| crystal | symmetry | case | measured | theory | remark | result |
|---|---|---|---|---|---|---|
| La<sub>3</sub>B<sub>2</sub> (lanthanum boride) | P2<sub>1</sub>/m, #11 | - | - | r²SCAN | - | net magnetic moment 0.00 μB per atom |
| NiCoIr2O6 | Pmn21 | - | - | r2SCAN+U | - | formation energy -1.05 eV per atom |
| CuSi<sub>2</sub> (copper silicide) | Cmcm, #63 | - | - | r²SCAN | - | density 3.94 g/cm³; energy above competing phases 43 meV/atom; cohesive energy 4.40 eV/atom; states at Fermi level 0.13 per eV per atom |
| CuPt<sub>3</sub>CrS<sub>5</sub> (copper platinum chromium sulfide) | C2/m, #12 | - | - | r2SCAN+rVV10 | - | density 8.02 g/cm³; energy above competing phases 82 meV/atom; cohesive energy 4.71 eV/atom |
| Ni-Pd-Cu compound Ni<sub>4</sub>Pd<sub>3</sub>Cu | R-3m, #166 | - | - | r²SCAN | - | formation energy 0.05 eV per atom |
| Hf<sub>2</sub>VN<sub>4</sub> (hafnium vanadium nitride) | P6<sub>3</sub>/mmc, #194 | - | - | r2SCAN+rVV10 | the magnetic order is undecided | net magnetic moment 0.13 μB per atom |
| O<sub>2</sub>Te | C2/c, #15 | - | - | r2SCAN+rVV10 | - | net magnetic moment 0.00 μB per atom |
| Pd<sub>3</sub>H<sub>2</sub> (palladium hydride) | R-3c, #167 | - | - | r²SCAN | - | density 10.57 g/cm³; energy above competing phases 27 meV/atom; cohesive energy 3.46 eV/atom; states at Fermi level 0.26 per eV per atom |
| Zr-Mn-Au compound ZrMnAu<sub>2</sub> | P6<sub>3</sub>/mmc, #194 | - | - | r²SCAN | - | density 11.87 g/cm³; energy above competing phases 91 meV/atom; cohesive energy 4.39 eV/atom; states at Fermi level 0.52 per eV per atom |
| Y-Au-Zn compound YAuZn<sub>4</sub> | P-6m2, #187 | - | - | r²SCAN | - | volume 17.3 Å³ per atom |
| La-V-Ag compound LaV<sub>2</sub>Ag | Cmmm, #65 | - | - | r²SCAN | - | largest atomic moment 2.16 μB; magnetisation 0.00 T; size of the spin polarisation at Fermi level 0.00 % |
| LaO<sub>6</sub>TeY | P2/c, #13 | - | - | r2SCAN+rVV10 | - | volume 13.6 Å³ per atom |
| Hf<sub>3</sub>PtC<sub>2</sub> (hafnium platinum carbide) | Cmcm, #63 | (010) face | - | r²SCAN | - | surface energy 1.73 J/m² |
| Fe21Al2B6 | Fm-3m | - | - | r²SCAN | - | formation energy -0.16 eV per atom |
| PbIn<sub>2</sub>S<sub>4</sub> (lead indium sulfide) | Pnma, #62 | - | - | HSE06 | - | calculated least direct gap 2.43 eV |
| NaFe<sub>3</sub>O<sub>5</sub> (sodium iron oxide) | F23, #196 | - | - | r2SCAN+U | - | largest atomic moment 3.65 μB; magnetisation 0.00 T; lead of parallel spins over the best other order -281 meV per magnetic atom |
| MnRh<sub>3</sub>Sb<sub>4</sub> (manganese rhodium antimonide) | P-31m, #162 | - | - | r2SCAN+rVV10 | - | density 9.09 g/cm³; energy above competing phases 60 meV/atom; cohesive energy 4.47 eV/atom; states at Fermi level 0.47 per eV per atom |
| Cd<sub>3</sub>In<sub>4</sub>Se<sub>9</sub> (cadmium indium selenide) | C2, #5 | - | - | r2SCAN+rVV10 | - | volume 28.4 Å³ per atom |
| Sr4CoFeN4 | P21/m | - | - | r²SCAN | - | density 4.62 g/cm³; energy above competing phases 42 meV/atom; cohesive energy 4.27 eV/atom |
| Ba<sub>4</sub>CuN<sub>3</sub> (barium copper nitride) | P2/m, #10 | - | - | r²SCAN | - | calculated band gap 0.00 eV |
| cubic CaZrF6 | Fm-3m | - | - | r²SCAN | - | formation energy -4.11 eV per atom |
| KMnP (potassium manganese phosphide) | P6<sub>3</sub>/mmc, #194 | - | - | r²SCAN | - | density 2.68 g/cm³; energy above competing phases 220 meV/atom; cohesive energy 2.97 eV/atom |
| Co<sub>2</sub>B (cobalt boride) | Pnma, #62 | - | Co2B (I4/mcm): saturation moment per atom = 0.507 μB (printed per 3d atom) | r²SCAN | - | net magnetic moment 0.72 μB per atom |
| Co<sub>2</sub>TiS<sub>4</sub> (cobalt titanium sulfide) | P-3m1, #164 | - | - | r²SCAN | - | largest atomic moment 1.83 μB; magnetisation 0.00 T; size of the spin polarisation at Fermi level 0.00 %; lead of parallel spins over the best other order -132 meV per magnetic atom |
| Mg-W-Ag compound MgWAg<sub>2</sub> | Pmma, #51 | - | - | r²SCAN | - | formation energy -0.04 eV per atom |
| V6Fe12Ga5Ge | Cmmm | - | - | r²SCAN | - | formation energy -0.12 eV per atom |
| Mn-Pd-Pt compound Mn<sub>4</sub>Pd<sub>3</sub>Pt | I4/mmm, #139 | - | - | r²SCAN | - | density 10.38 g/cm³; energy above competing phases -4 meV/atom; cohesive energy 4.47 eV/atom; states at Fermi level 0.10 per eV per atom |
| Ga4As3P | P-43m | - | - | r²SCAN | - | volume 22.1 Å³ per atom |
| Ag<sub>3</sub>AlGe<sub>2</sub> (silver aluminum germanide) | P-4m2, #115 | - | - | r²SCAN | - | volume 19.4 Å³ per atom |
| Cr4CH3 | R-3m | - | - | r²SCAN | - | bulk modulus 117 GPa |
| ScNiAs | F-43m | - | - | r²SCAN | - | net magnetic moment 0.00 μB per atom |
| NiScO<sub>2</sub> (nickel scandium oxide) | R-3m, #166 | - | - | r2SCAN+U | - | formation energy -2.48 eV per atom |